Calculated properties

We ran hybrid DFT (HSE06) on C$_{12}$H$_{18}$Dy$_{2}$N$_{2}$NiO$_{20}$ [#2] (remark: 4f levels left out) and found that its calculated least direct gap is 4.55 eV.